With anisotropic Eliashberg theory in PBEsol, we obtain for Cu1 H1 La1 Si1 in P3m1, no. 156 a T_c obtained by solving the anisotropic Eliashberg equations of 1.1 K.
With anisotropic Eliashberg theory in PBEsol, we obtain for H2 Na2 Pd1 in I4/mmm, no. 139 a T_c obtained by solving the anisotropic Eliashberg equations of 0.0 K.
Calculations on Ge1 Pb1 Pt5 in P4/mmm, no. 123 with anisotropic Eliashberg theory in PBEsol yield a T_c obtained by solving the anisotropic Eliashberg equations of 0.0 K.
With anisotropic Eliashberg theory in PBEsol, we obtain for ThSn2 in Cmcm a T_c obtained by solving the anisotropic Eliashberg equations of 0.0 K.